{"formula": "triclinic Al2ZnSeTe3", "sg": "P1", "xc": "PBEsol+D3(BJ)", "E_f [eV per atom]": -0.42}
{"formula": "IrCo2", "sg": "C2/m", "xc": "r²SCAN", "remark": "doubtful: it includes the strain energy of another functional's geometry", "E_f [eV per atom]": 0.02}
{"formula": "La2Ir3Ni", "sg": "R-3m", "xc": "PBEsol", "E_f [eV per atom]": -0.64}
{"formula": "Hf4NbN4", "sg": "I4/m", "xc": "r2SCAN+rVV10", "remark": "doubtful: it includes the strain energy of another functional's geometry", "E_f [eV per atom]": -1.73}
{"formula": "CsLaIn2I6", "sg": "R3", "xc": "r²SCAN", "E_f [eV per atom]": -1.40}
{"formula": "tetragonal TlKTe2", "sg": "I4/mcm", "xc": "PBEsol", "E_f [eV per atom]": -0.50}
{"formula": "tetragonal ordered HgS0.5Te0.5", "sg": "I-42d", "xc": "PET-MAD-S 1.6 (machine-learned potential)", "E_f [eV per atom]": -0.20}
{"formula": "cubic ReU3O12", "sg": "Im-3m", "xc": "HSE06", "remark": "doubtful: it includes the strain energy of another functional's geometry", "E_f [eV per atom]": -2.71}